Computed values

## Ba2Mg2B2TeO10 (space group No. 64), at 600 K
r2SCAN results
lattice thermal conductivity: 1.7 W/(m K)
isotopically pure lattice thermal conductivity: 1.7 W/(m K)
lattice thermal conductivity in 100 nm grains: 1.6 W/(m K)
lattice thermal diffusivity: 0.57 mm²/s
isochoric heat capacity: 2.98 MJ/(m³ K)
heat capacity weighted anharmonic linewidth percent of frequency: 5.8

## CuZn2F6 (space group No. 14), at 300 K
r2SCAN results
lattice thermal conductivity (a): 3.7 W/(m K)
lattice thermal conductivity (b): 1.9 W/(m K)
lattice thermal conductivity (c): 3.2 W/(m K)

## Ca2ZrTiSi2O10 (space group No. 2), at 600 K
r2SCAN results
lattice thermal conductivity (a): 2.2 W/(m K)
lattice thermal conductivity (b): 2.3 W/(m K)
lattice thermal conductivity (c): 2.1 W/(m K)

## KErW2O8 (space group No. 15), at 600 K
r2SCAN results
lattice thermal conductivity (a): 1.5 W/(m K)
lattice thermal conductivity (b): 1.2 W/(m K)
lattice thermal conductivity (c): 1.9 W/(m K)

## HfZrGe2O8 (space group I-4m2), at 600 K
r2SCAN results
lattice thermal conductivity (a): 5.6 W/(m K)
lattice thermal conductivity (b): 5.6 W/(m K)
lattice thermal conductivity (c): 6.2 W/(m K)

## Mg2SeBr2 (space group R-3m), at 300 K
r2SCAN+rVV10 results
lattice thermal conductivity (a): 5.0 W/(m K)
lattice thermal conductivity (b): 5.0 W/(m K)
lattice thermal conductivity (c): 0.76 W/(m K)

## B-type Er2SiO5, at 600 K
r2SCAN results
lattice thermal conductivity (a): 2.1 W/(m K)
lattice thermal conductivity (b): 2.1 W/(m K)
lattice thermal conductivity (c): 2.1 W/(m K)

## Zn2GaPN4 (space group I-4), at 300 K
r2SCAN results
lattice thermal conductivity (a): 43 W/(m K)
lattice thermal conductivity (b): 43 W/(m K)
lattice thermal conductivity (c): 45 W/(m K)

## Zr5Sb3S (space group P63/mcm), at 600 K
r2SCAN results
remark: metallic, and in good metals electrons carry most of the heat; the lattice part leaves out scattering by electrons, so may be too high
lattice thermal conductivity (a): 1.8 W/(m K)
lattice thermal conductivity (b): 1.8 W/(m K)
lattice thermal conductivity (c): 2.0 W/(m K)

## Ca2Pt3O8 (space group R-3m), at 600 K
r2SCAN results
lattice thermal conductivity (a): 14 W/(m K)
lattice thermal conductivity (b): 14 W/(m K)
lattice thermal conductivity (c): 6.8 W/(m K)

## KNdSiS4 (space group No. 4), at 300 K
r2SCAN+rVV10 results
lattice thermal conductivity (a): 1.1 W/(m K)
lattice thermal conductivity (b): 1.2 W/(m K)
lattice thermal conductivity (c): 0.73 W/(m K)

## NiC2O4 (space group P21/c), at 600 K
r2SCAN+U results
lattice thermal conductivity: 3.8 W/(m K)
isotopically pure lattice thermal conductivity: 3.8 W/(m K)
lattice thermal conductivity in 100 nm grains: 3.3 W/(m K)
lattice thermal diffusivity: 1.1 mm²/s
isochoric heat capacity: 3.37 MJ/(m³ K)
heat capacity weighted anharmonic linewidth percent of frequency: 4.1

## SrRuO4 (space group No. 88), at 300 K
r2SCAN results
lattice thermal conductivity: 1.8 W/(m K)
isotopically pure lattice thermal conductivity: 1.8 W/(m K)
lattice thermal conductivity in 100 nm grains: 1.6 W/(m K)
lattice thermal diffusivity: 0.80 mm²/s
isochoric heat capacity: 2.25 MJ/(m³ K)
heat capacity weighted anharmonic linewidth percent of frequency: 4.5

## AlCr5S8 (space group F-43m), at 300 K
r2SCAN results
lattice thermal conductivity: 16 W/(m K)
isotopically pure lattice thermal conductivity: 16 W/(m K)
lattice thermal conductivity in 100 nm grains: 6.7 W/(m K)
lattice thermal diffusivity: 8.1 mm²/s
isochoric heat capacity: 2.00 MJ/(m³ K)
heat capacity weighted anharmonic linewidth percent of frequency: 0.55

## Ba3SrRhO6 (space group No. 167), at 300 K
r2SCAN results
lattice thermal conductivity (a): 3.2 W/(m K)
lattice thermal conductivity (b): 3.2 W/(m K)
lattice thermal conductivity (c): 4.6 W/(m K)

## Ni2VO3(PO4) (space group No. 8), at 300 K
r2SCAN+U results
lattice thermal conductivity: 3.5 W/(m K)
isotopically pure lattice thermal conductivity: 3.6 W/(m K)
lattice thermal conductivity in 100 nm grains: 2.7 W/(m K)
lattice thermal diffusivity: 1.4 mm²/s
isochoric heat capacity: 2.61 MJ/(m³ K)
heat capacity weighted anharmonic linewidth percent of frequency: 3.2

## YBiSe3 (space group No. 160), at 300 K
r2SCAN+rVV10 results
lattice thermal conductivity: 3.0 W/(m K)
isotopically pure lattice thermal conductivity: 3.1 W/(m K)
lattice thermal conductivity in 100 nm grains: 2.0 W/(m K)
lattice thermal diffusivity: 2.2 mm²/s
isochoric heat capacity: 1.40 MJ/(m³ K)
heat capacity weighted anharmonic linewidth percent of frequency: 1.7

## CsV3O8 (space group No. 11), at 300 K
r2SCAN results
lattice thermal conductivity: 1.7 W/(m K)
isotopically pure lattice thermal conductivity: 1.7 W/(m K)
lattice thermal conductivity in 100 nm grains: 1.4 W/(m K)
lattice thermal diffusivity: 0.80 mm²/s
isochoric heat capacity: 2.06 MJ/(m³ K)
heat capacity weighted anharmonic linewidth percent of frequency: 2.6

## monoclinic La2NiMnO6, at 300 K
r2SCAN+U results
lattice thermal conductivity (a): 4.5 W/(m K)
lattice thermal conductivity (b): 4.0 W/(m K)
lattice thermal conductivity (c): 3.9 W/(m K)

## Ba3SrMg2Si4O14 (space group No. 8), at 300 K
r2SCAN results
lattice thermal conductivity: 2.7 W/(m K)
isotopically pure lattice thermal conductivity: 2.7 W/(m K)
lattice thermal conductivity in 100 nm grains: 2.0 W/(m K)
lattice thermal diffusivity: 1.4 mm²/s
isochoric heat capacity: 1.97 MJ/(m³ K)
heat capacity weighted anharmonic linewidth percent of frequency: 2.2

## HgAu2F8 (space group No. 124), at 300 K
r2SCAN results
lattice thermal conductivity: 1.0 W/(m K)
isotopically pure lattice thermal conductivity: 1.0 W/(m K)
lattice thermal conductivity in 100 nm grains: 0.91 W/(m K)
lattice thermal diffusivity: 0.47 mm²/s
isochoric heat capacity: 2.21 MJ/(m³ K)
heat capacity weighted anharmonic linewidth percent of frequency: 6.4

## BiMgO(PO4) (space group No. 14), at 300 K
r2SCAN results
lattice thermal conductivity: 2.7 W/(m K)
isotopically pure lattice thermal conductivity: 2.7 W/(m K)
lattice thermal conductivity in 100 nm grains: 1.9 W/(m K)
lattice thermal diffusivity: 1.2 mm²/s
isochoric heat capacity: 2.29 MJ/(m³ K)
heat capacity weighted anharmonic linewidth percent of frequency: 2.7

## CaB4O7 (space group Pmn21), at 300 K
r2SCAN results
lattice thermal conductivity (a): 5.9 W/(m K)
lattice thermal conductivity (b): 11 W/(m K)
lattice thermal conductivity (c): 10 W/(m K)

## Li3CeBi2 (space group No. 164), at 600 K
r2SCAN results
lattice thermal conductivity: 1.8 W/(m K)
isotopically pure lattice thermal conductivity: 1.8 W/(m K)
lattice thermal conductivity in 100 nm grains: 1.4 W/(m K)
lattice thermal diffusivity: 1.1 mm²/s
isochoric heat capacity: 1.68 MJ/(m³ K)
heat capacity weighted anharmonic linewidth percent of frequency: 6.3